Simulation summary

formula, space group, functional, shear elastic modulus [GPa], modulus of elasticity in tension [GPa], Poisson's ratio ν, density ρ [g/cm³], hydrostatic bulk modulus [GPa], universal anisotropy, observed
monoclinic Yb₂WO₆, #13, r²SCAN, 81.8, 211, 0.29, 9.64, 168, 0.22, -
orthorhombic IrCuGaAl, #67, r²SCAN, 93.1, 240, 0.29, 10.9, 191, 0.19, -
cubic aluminum nitride, #216, r²SCAN, 132, 328, 0.24, 3.26, 210, 1.3, "AlN (P63mc): shear modulus = 126 GPa (ceramic, hot-pressed), Young's modulus = 310 GPa (ceramic, 99.8% purity), density = 3.255 g/cm³ (ceramic, 98-99.8% purity); AlN (wurtzite, P63mc): Poisson's ratio = 0.239, bulk modulus = 210 GPa (derived from measured elastic constants)"
tetragonal ordered In₀.₅Ga₀.₅N, #122, r²SCAN, 78.8, 204, 0.29, 6.62, 166, 1.2, -
trigonal TiNb₃Ga₂C₂, #156, r²SCAN, 112, 278, 0.24, 7.16, 180, 0.11, -
Bi(SeO3)Cl, P212121, r²SCAN, 17.9, 42.9, 0.20, 5.45, 20.9, 2.1, -
monoclinic Sr₃CoFe₂O₉, #12, r2SCAN+U, 94.0, 233, 0.24, 5.60, 149, 0.04, -
triclinic C₁₈H₁₄N₄O₂, #2, r2SCAN+rVV10, 7.4, 18.7, 0.27, 1.53, 13.1, 1.9, -